Simulation summary

Calculations on Ca2AgO3 (space group #12) with r²SCAN with the gap of HSE06, with independent particles yield a 193 nm k value of the film of 0.38 and a film RI at 193 nm of 1.93.

Calculations on ZnCr5Se8 (space group #12) with r²SCAN yield a mass density of 5.66 g/cm³, an energy relative to the most stable decomposition products of 55 meV atom⁻¹, an E_coh of 3.59 eV per atom and a DOS at EF of 0.16 per eV per atom.